compound	case	theory	remark	result
non-crystalline In–Ga–Zn oxide with [In]:[Ga]:[Zn] = 5:1:6	O vacancy holding one H (charge 0; as H on metal; the missing O was bonded to 1 In, 1 Ga and 1 Zn; nearest metals Ga at 2.0 Å, In at 2.1 Å, Zn at 2.5 Å, Zn at 3.3 Å and Zn at 3.7 Å)	HSE06 on r2SCAN geometries	not checked against measurements; a learned potential made the glass; it may ionize in a larger cell; this form is never the stable one in HSE06	standard deviation of the whole ESR pattern from In, Ga and H hyperfine splittings 547.6 mT; standard deviation of the whole ESR pattern from In, Ga and H hyperfine splittings (without the nucleus that adds most) 11.3 mT; participation ratio of the spin (as a share of a cell of about 160 atoms) 0.031
non-crystalline In–Ga–Zn oxide with [In]:[Ga]:[Zn] = 1:1:4	O vacancy with one H 2.5 Å away (charge 0; as H on metal; the missing O was bonded to 1 In, 1 Ga and 2 Zn; the metals nearest to the vacant site are Ga at 1.8 Å, Zn at 2.1 Å, In at 2.4 Å, Zn at 2.5 Å and Ga at 3.3 Å)	DFT (r2SCAN)	not checked against measurements; a learned potential made the glass; this form is never the stable one in HSE06	standard deviation of the whole ESR pattern from In, Ga and H hyperfine splittings 69.3 mT; standard deviation of the whole ESR pattern from In, Ga and H hyperfine splittings (without the nucleus that adds most) 7.5 mT; participation ratio of the spin (as a share of a cell of about 160 atoms) 0.044
a-InGaO (In:Ga = 1:2)	O vacancy with one H 2.5 Å away (charge 0; as H on metal; the missing O was bonded to 1 In and 3 Ga; the metals nearest to the vacant site are Ga at 1.8 Å, Ga at 2.0 Å, Ga at 2.3 Å, In at 2.6 Å and Ga at 3.2 Å)	HSE06 on r2SCAN geometries	not checked against measurements; a learned potential made the glass; this form is never the stable one in HSE06	standard deviation of the whole ESR pattern from In, Ga and H hyperfine splittings 84.3 mT; standard deviation of the whole ESR pattern from In, Ga and H hyperfine splittings (without the nucleus that adds most) 12.7 mT; participation ratio of the spin (as a share of a cell of about 180 atoms) 0.031
a-GaZnO (Ga:Zn = 5:1)	O vacancy holding one H (charge 0; as H on metal; the missing O was bonded to 2 Ga and 2 Zn; nearest metals Zn at 1.8 Å, Ga at 1.9 Å, Ga at 2.0 Å, Zn at 2.2 Å and Ga at 3.3 Å)	HSE06 on r2SCAN geometries	not checked against measurements; a learned potential made the glass; it may ionize in a larger cell; this form is never the stable one in HSE06	standard deviation of the whole ESR pattern from In, Ga and H hyperfine splittings 160.1 mT; standard deviation of the whole ESR pattern from In, Ga and H hyperfine splittings (without the nucleus that adds most) 11.5 mT; participation ratio of the spin (as a share of a cell of about 170 atoms) 0.022
non-crystalline In–Ga–Zn oxide with [In]:[Ga]:[Zn] = 4:2:3	O vacancy with one H 3.5 Å away (charge 0; as H on metal; the missing O was bonded to 1 In, 1 Ga and 2 Zn; the metals nearest to the vacant site are In at 1.7 Å, In at 2.2 Å, In at 2.3 Å, Zn at 2.9 Å and Ga at 3.4 Å)	LAK on r2SCAN geometries	not checked against measurements; a learned potential made the glass; this form is never the stable one in HSE06	standard deviation of the whole ESR pattern from In, Ga and H hyperfine splittings 236.4 mT; standard deviation of the whole ESR pattern from In, Ga and H hyperfine splittings (without the nucleus that adds most) 49.8 mT; participation ratio of the spin (as a share of a cell of about 170 atoms) 0.059
reduced-density amorphous InGaZnO4 (ρ = 5.53 g cm⁻³)	O vacancy holding one H (charge 0; with one electron trapped on metals)	DFT (r2SCAN)	not checked against measurements; a learned potential made the glass; such forms are almost never the stable ones; most sites may ionize in a larger cell; some sites aren't minima in HSE06	standard deviation of the whole ESR pattern from In, Ga and H hyperfine splittings (mean over 26 sites) 415.2 mT; standard deviation of the whole ESR pattern from In, Ga and H hyperfine splittings (lowest of 26 sites) 55.9 mT; standard deviation of the whole ESR pattern from In, Ga and H hyperfine splittings (highest of 26 sites) 882.0 mT; scatter (1σ) of the standard deviation of the whole ESR pattern from In, Ga and H hyperfine splittings (over 26 sites) 216.3 mT